Computed values

Sc2PdAu [Fm-3m] | r²SCAN | enthalpy of formation -0.9 eV per atom
tetragonal AlCuPt$_{2}$ [P4mm, tetragonal] | LDA | density of states within about 0.2 eV of the Fermi energy 0.349 states/eV per atom | average Fermi velocity 5.215 10⁵ m/s
BaCaHf<sub>2</sub>O<sub>6</sub> [#44] | GW (G0W0@PBEsol) | computed VBM–CBM gap 5.7 eV
Mo6IrAl [Pm-3] | r²SCAN | volume per atom 15 Å3/atom
monoclinic Ga$_{2}$InAlN$_{2}$As$_{2}$ [Pm, monoclinic], (001) plane strained biaxially by +3% | r²SCAN | energy relative to the unstrained structure 19.97 meV per atom | average in-plane normal stress (+ tensile, − compressive) 5.993 GPa
monoclinic TaSrO$_{2}$ [C2/m, monoclinic] | HSE06 | volume per atom 13 Å3/atom
Ti3InO [Cmmm] | r²SCAN | enthalpy of formation -1.2 eV per atom
trigonal CuNiIr [P3m1, trigonal], in the CoNiCu lattice | LDA | magnetic moment 0.0 μ_B/atom
LiAg3Sr4As4 [I-42m] | SOGGA | compression modulus 53 GPa
A-type Y$_{2}$O$_{3}$, (0001) plane strained biaxially by +0.8% | PBEsol | static dielectric constant 20; vs lab value: unstrained Y2O3 (cubic, Ia-3): static permittivity = 15
tetragonal Rh$_{2}$ZnMgN$_{2}$ [P4/mmm, tetragonal] | HSE06 | volume per atom 12 Å3/atom
orthorhombic MgBaSe$_{2}$ [Cmcm, orthorhombic] | GW (G0W0@PBEsol) | computed VBM–CBM gap 3.1 eV